{"formula": "MFM capacitor at V = 0 (film: Pca21 HfO2 (001), both electrodes: TiN (111) with Ti termination)", "case": "8 cation planes thick, rock-salt TiN strained to fit the film, abrupt single-domain model, polarization counted from cubic fluorite, with 1/2 F added for each outermost cation at its top interface, polarized away from the top interface, at the interface that the polarization points away from", "xc": "r2SCAN+rVV10", "remark": "not checked against measurements", "number of contacts per unit area between film O and electrode Ti atoms [per nm²]": 21.7, "min. contact length (film O to electrode Ti) [Å]": 2.01, "⟨d⟩ of O(film)–Ti(electrode) contacts [Å]": 2.17, "number of contacts per unit area between film F and electrode Ti atoms [per nm²]": 3.8, "min. contact length (film F to electrode Ti) [Å]": 2.03, "⟨d⟩ of F(film)–Ti(electrode) contacts [Å]": 2.08}
{"formula": "MFM capacitor at V = 0 (film: Pca21 ZrO2 (001), both electrodes: TiC (111) with Ti termination)", "case": "8 cation planes thick, rock-salt TiC strained to fit the film, abrupt single-domain model, polarization counted from cubic fluorite, at the interface that the polarization points toward", "xc": "r2SCAN+rVV10", "remark": "not checked against measurements; the film became distorted at an interface; the film reconstructed here", "number of contacts per unit area between film O and electrode Ti atoms [per nm²]": 22.5, "min. contact length (film O to electrode Ti) [Å]": 2.10, "⟨d⟩ of O(film)–Ti(electrode) contacts [Å]": 2.21, "number of contacts per unit area between film Zr and electrode Ti atoms [per nm²]": 23.8, "min. contact length (film Zr to electrode Ti) [Å]": 2.93, "⟨d⟩ of Zr(film)–Ti(electrode) contacts [Å]": 3.32}